DFT results

Crystal	System	Theory	Remark	ΔE_a,app (covered − clean), with gas-phase reference states [eV]
elementary step HCOOH(ads) → HCOO(ads) + H(ads) on Mo(110) at a toluene precoverage of 1.1 nm⁻²	periodic surface cell of 1.75 square nanometres	optB88-vdW//rev-vdW-DF2	the same calculation in rev-vdW-DF2 missed its lab check on clean surfaces' barriers; the clean surface's cell may differ in width	-0.07
reaction Ir(EtCp)(cod)* → Ir(EtCp)* + cod* on Ir(211) precovered with 1.1 (EtCp) per nm²	1.82 nm² cell, cod: 1,5-cyclooctadiene	optB88-vdW//rev-vdW-DF2	the same calculation in rev-vdW-DF2 missed its lab check on clean surfaces' barriers; the layer rearranges into a higher form than its reference, and a lower one may exist; close to its periodic image, so may depend on the cell's size; the search may have missed a lower arrangement of the layer; the clean surface was searched harder than the layer; only an estimate, as no saddle converged	0.82
the reaction Rh(hfac)(CO)2* → Rh(hfac)(CO)* + CO* on Rh(211) precovered with 11.2 B per nm²	1.78 nm² cell, hfac: hexafluoroacetylacetonate	rev-vdW-DF2	this method missed its lab check on clean surfaces' barriers; it binds differently on the clean surface	0.64
the reaction Ni(dmap)2* → Ni(dmap)* + dmap* on Ni/Si-terminated NiSi(111) precovered with 2.6 H per nm²	1.54 nm² cell, dmap: 1-dimethylamino-2-propoxide	RPBE//rev-vdW-DF2	the clean surface was searched harder than the layer	0.83
the reaction CH3CH(CH3)OH* → CH3C(CH3)OH* + H* on Ru(0001) precovered with 1.3 hfac per nm²	1.59 nm² cell, hfac: hexafluoroacetylacetonate	rev-vdW-DF2	this method missed its lab check on clean surfaces' barriers; the clean surface's cell may differ in width	-0.38